Calculated properties

When the (11-20) GeSi3C surface (space group R-3m) (thickness t = 7.2 Å) is calculated with PBEsol, the near-Fermi-level density of states (DOS, window half-width ≈ 0.2 eV) is 0.275 states/eV per atom.
We ran LDA on the (100) BiAgSTe surface (space group P4/nmm) (thickness t = 7.0 Å) (remark: doubtful: it includes the strain energy of another functional's geometry) and found that its surface energy γ is 0.39 J/m².
We ran r2SCAN+rVV10 on the (100) intermetallic CrPtNi3 surface (space group C2/m) (thickness t = 6.3 Å) and found that its surface energy γ is 2.60 J/m².
When the (11-20) intermetallic YScPd2Ga2 surface (space group P-3m1) (thickness t = 8.8 Å) is calculated with PET-OMat-S (machine-learned potential), the surface energy γ is 1.35 J/m².